Within transition-state theory on rev-vdW-DF2//r2SCAN+rVV10, the reaction Hf(NMe2)4 → C8H23HfN4* + H* (by C-H scission; Hf(NMe2)4 = tetrakis(dimethylamido)hafnium) at a full inhibitor layer of C6H6 (bound by C6H6 → C6H5* + ½ H2; 2.7 per nm²), less one molecule per cell, on W(110) (clean surface) (1.48 nm² periodic slab, gas held at 10 Pa) (remark: not checked against measurements; with estimated vibrations) is found to have an Arrhenius activation energy E$_a$ with the adsorbed state as initial state, T = 250 °C of 0.51 eV, a log k (base 10, k in s⁻¹) for the surface reaction from the adsorbed state at 250 °C of 8.2, a log10(k_−1/s⁻¹) for the reverse step at 250 °C of 1.0 and a log10 of the reactive sticking probability at 250 °C of -6.0.